According to HSE06 hybrid DFT, Li1 Lu1 Ni1 Si1 in F-43m has a formation energy per atom of -0.60 eV atom⁻¹.

According to MS-B86bl, Cl6 Ge1 K2 in I4/m has a formation energy per atom of -1.33 eV atom⁻¹.

At the DFT (PBEsol) level, Sc1 Se1 Te1 in P-1 shows a formation energy per atom of -1.14 eV atom⁻¹.

At the MACE-MPA-0 (machine-learned potential) level, CdSnAsSb in Cc shows a formation energy per atom of -0.08 eV atom⁻¹.

At the DFT-LDA level, C1 Se2 in Pa-3 (remark: doubtful: it includes the strain energy of another functional's geometry) shows a formation energy per atom of 0.89 eV atom⁻¹.

At the HSE06 hybrid DFT level, La1 Os1 Ru1 Si2 in I-4m2 shows a formation energy per atom of -0.93 eV atom⁻¹.

At the PET-OMAD-S (machine-learned potential) level, Al4NP2Sb in Ima2 shows a formation energy per atom of -0.39 eV atom⁻¹.

At the DFT (PBEsol) level, MoAgCl6 in R-3 shows a formation energy per atom of -0.78 eV atom⁻¹.

At the DFT (PBEsol) level, Ba3 Ge2 Zn4 in C2/m shows a formation energy per atom of -0.38 eV atom⁻¹.

According to DFT (PBEsol), Ag2 Bi3 In1 in Amm2 has a formation energy per atom of 0.09 eV atom⁻¹.

According to WC, Pb4 S5 Zn1 in I4 (remark: doubtful: it includes the strain energy of another functional's geometry) has a formation energy per atom of -0.64 eV atom⁻¹.

According to OFR2, S4 Sc4 Te3 in C2/m (remark: doubtful: it includes the strain energy of another functional's geometry) has a formation energy per atom of -1.64 eV atom⁻¹.

At the DFT (PBEsol) level, Co2 Ta1 Ti1 in P2_1/m shows a formation energy per atom of -0.32 eV atom⁻¹.

At the WC level, Al1 Bi2 O6 V1 in P4/mmm (remark: doubtful: it includes the strain energy of another functional's geometry) shows a formation energy per atom of -1.85 eV atom⁻¹.

According to PET-OMAD-S (machine-learned potential), Cu2 Pd1 Sn4 in C2/m has a formation energy per atom of -0.20 eV atom⁻¹.

At the HSE06 hybrid DFT level, Ge2 Pd2 Y1 in P4/nmm shows a formation energy per atom of -0.92 eV atom⁻¹.